Compound, Symmetry, Case, Theory, Result
Ag3AsO4, R3c, "Na substituting for Ag, 1 in 12", PBEsol, c 10.45 Å; average of the 4 shortest interatomic distances from the doping site 2.328 Å; relative variation of the volume per atom -0.132 %
TiCoAl4, Amm2, "neutral vacancy on the Ti sublattice, 36-atom supercell", HISS, "near-Fermi-level density of states (DOS, window half-width ≈ 0.4 eV) 0.343 states/eV per atom"
MoSTe, Pnma, "substitutional P impurity at the Te site, sublattice concentration 1/8", r2SCAN+D3(BJ), a-axis length 13.61 Å; unit cell dimension b 3.319 Å; c 5.735 Å; average of the 3 shortest interatomic distances from the doping site 2.418 Å; relative variation of the volume per atom -2.713 %
GeSi4, I-4m2, "neutral Si vacancy (site 2 of 5), 50-atom cell", HSE06, total magnetization of the cell 2 Bohr magnetons; highest spin magnetic moment among all atomic sites 0.120 Bohr magnetons